Simulation summary

Calculations on a ferroelectric Pca2_1 Hf0.5Zr0.5O2(001) film sandwiched between Ta(110) electrodes under short-circuit conditions (8 cation planes thick, ordered alloy, bcc Ta strained to fit the film, abrupt single-domain model, polarization counted from cubic fluorite, at the interface that the polarization points toward) with r²SCAN+rVV10 (remark: not checked against measurements) yield a distance from the film's outermost cations to the electrode's first plane of 2.64 Å, a buckling of the electrode's first plane of 0.64 Å, a Bader charge of the nearer half of the electrode of 0.84 e/nm², a mean Bader charge of the film's outermost O of -1.33 e and a greatest height of the film's O beyond its outermost cations of 1.09 Å.
With r²SCAN+rVV10, we obtain for (0001)-oriented wurtzite ZnO between shorted (111)-oriented iridium electrodes (8 cation planes thick, fcc Ir strained to fit the film, abrupt single-domain model, at the interface that the polarization points away from) (remark: not checked against measurements) a distance from the film's outermost cations to the electrode's first plane of 2.73 Å, a buckling of the electrode's first plane of 0.13 Å, a Bader charge of the nearer half of the electrode of 2.37 e/nm², a mean Bader charge of the film's outermost O of -1.15 e and a greatest height of the film's O beyond its outermost cations of 0.63 Å.
With r²SCAN+rVV10, we obtain for the short-circuited NbN(111)/Pca2_1-Hf0.5Zr0.5O2(001)/NbN(111) heterostructure with each electrode terminated by its N plane (8 cation planes thick, ordered alloy, rock-salt NbN strained to fit the film, abrupt single-domain model, polarization counted from cubic fluorite, at the interface that the polarization points away from) (remark: not checked against measurements; an electrode reconstructed; the film reconstructed here) a distance from the film's outermost cations to the electrode's first plane of 3.71 Å, a buckling of the electrode's first plane of 0.25 Å, a Bader charge of the nearer half of the electrode of 2.41 e/nm², a mean Bader charge of the film's outermost O of -1.30 e and a greatest height of the film's O beyond its outermost cations of 1.35 Å.
Calculations on a shorted capacitor of tetragonal (P4mm) PbTiO3 (001) between Cr(001) electrodes (17 cation planes thick, ending in TiO2, bcc Cr strained to fit the film, abrupt single-domain model, at the interface that the polarization points toward) with r²SCAN+rVV10 (remark: not checked against measurements) yield a distance from the film's outermost cations to the electrode's first plane of 1.77 Å, a buckling of the electrode's first plane of 0.00 Å, a Bader charge of the nearer half of the electrode of 2.17 e/nm², a mean Bader charge of the film's outermost O of -1.27 e and a greatest height of the film's O beyond its outermost cations of -0.17 Å.
Calculations on a ferroelectric Pca2_1 Hf0.5Zr0.5O2(001) film sandwiched between W(110) electrodes under short-circuit conditions (4 cation planes thick, ordered alloy, bcc W strained to fit the film, abrupt single-domain model, polarization counted from cubic fluorite, at the interface that the polarization points toward) with r²SCAN+rVV10 (remark: not checked against measurements) yield a distance from the film's outermost cations to the electrode's first plane of 2.54 Å, a buckling of the electrode's first plane of 0.33 Å, a Bader charge of the nearer half of the electrode of -0.14 e/nm², a mean Bader charge of the film's outermost O of -1.26 e and a greatest height of the film's O beyond its outermost cations of 0.89 Å.
Calculations on a KNbO3(001) thin-film capacitor (polar tetragonal P4mm phase) with Ni-terminated NiAl(001) electrodes at zero bias (short circuit) (17 cation planes thick, ending in KO, CsCl-type NiAl strained to fit the film, abrupt single-domain model, at the interface that the polarization points toward) with r²SCAN+rVV10 (remark: not checked against measurements) yield a distance from the film's outermost cations to the electrode's first plane of 2.34 Å, a buckling of the electrode's first plane of 0.34 Å, a Bader charge of the nearer half of the electrode of 0.97 e/nm², a mean Bader charge of the film's outermost O of -1.17 e and a greatest height of the film's O beyond its outermost cations of 0.20 Å.
With r²SCAN+rVV10, we obtain for a shorted capacitor of wurtzite AlN (0001) between Al(111) electrodes (10 cation planes thick, fcc Al strained to fit the film, abrupt single-domain model, at the interface that the polarization points away from) (remark: not checked against measurements; an electrode reconstructed) a distance from the film's outermost cations to the electrode's first plane of 2.85 Å, a buckling of the electrode's first plane of 2.01 Å, a Bader charge of the nearer half of the electrode of 6.88 e/nm², a mean Bader charge of the film's outermost N of -2.41 e and a greatest height of the film's N beyond its outermost cations of 0.62 Å.
With r²SCAN+rVV10, we obtain for a shorted capacitor of polar (Pca21) Hf0.5Zr0.5O2 (111) between Ru(0001) electrodes (6 cation planes thick, ordered alloy, hcp Ru strained to fit the film, abrupt single-domain model, polarization counted from cubic fluorite, with 1/2 O added for each outermost cation at its top interface, polarized away from the top interface, at the interface that the polarization points toward) (remark: not checked against measurements) a distance from the film's outermost cations to the electrode's first plane of 2.83 Å, a buckling of the electrode's first plane of 0.16 Å, a Bader charge of the nearer half of the electrode of -0.62 e/nm², a mean Bader charge of the film's outermost O of -1.27 e and a greatest height of the film's O beyond its outermost cations of 0.81 Å.
With r²SCAN+rVV10, we obtain for a shorted capacitor of polar (Pca21) Hf0.5Zr0.5O2 (001) on Ti-ended TiN(111) and under W(110) (8 cation planes thick, ordered alloy, rock-salt TiN and bcc W strained to fit the film, abrupt single-domain model, polarization counted from cubic fluorite, polarized toward the top interface, at the interface that the polarization points away from) (remark: not checked against measurements) a distance from the film's outermost cations to the electrode's first plane of 2.80 Å, a buckling of the electrode's first plane of 0.16 Å, a Bader charge of the nearer half of the electrode of 6.23 e/nm², a mean Bader charge of the film's outermost O of -1.40 e and a greatest height of the film's O beyond its outermost cations of 1.71 Å.
With r²SCAN+rVV10, we obtain for a shorted capacitor of monoclinic (P21/c) ZrO2 (001) between Si-ended CoSi2(001) electrodes (8 cation planes thick, clamped to the polar phase's lattice, twofold axis a along the polar phase's long axis, fluorite-type CoSi2 strained to fit the film, abrupt single-domain model, at the wider of its two interfaces) (remark: not checked against measurements; the film reconstructed here) a distance from the film's outermost cations to the electrode's first plane of 2.62 Å, a buckling of the electrode's first plane of 0.13 Å, a Bader charge of the nearer half of the electrode of 2.73 e/nm², a mean Bader charge of the film's outermost O of -1.50 e and a greatest height of the film's O beyond its outermost cations of 0.99 Å.
With r²SCAN+rVV10, we obtain for a shorted capacitor of polar (Pca21) Hf0.5Zr0.5O2 (001) between Al(111) electrodes (8 cation planes thick, ordered alloy, fcc Al strained to fit the film, abrupt single-domain model, polarization counted from cubic fluorite, at the interface that the polarization points away from) (remark: not checked against measurements; the electrode is strained by up to 6.9%) a distance from the film's outermost cations to the electrode's first plane of 3.12 Å, a buckling of the electrode's first plane of 0.22 Å, a Bader charge of the nearer half of the electrode of 3.82 e/nm², a mean Bader charge of the film's outermost O of -1.47 e and a greatest height of the film's O beyond its outermost cations of 1.23 Å.
With r²SCAN+rVV10, we obtain for (0001)-oriented wurtzite Al0.86Sc0.14N between shorted (111)-oriented platinum electrodes (8 cation planes thick, ordered alloy with zigzag chains of the rarer cation, fcc Pt strained to fit the film, abrupt single-domain model, at the interface that the polarization points toward) (remark: not checked against measurements) a distance from the film's outermost cations to the electrode's first plane of 2.38 Å, a buckling of the electrode's first plane of 0.16 Å, a Bader charge of the nearer half of the electrode of -6.16 e/nm², a mean Bader charge of the film's outermost N of -2.28 e and a greatest height of the film's N beyond its outermost cations of -0.48 Å.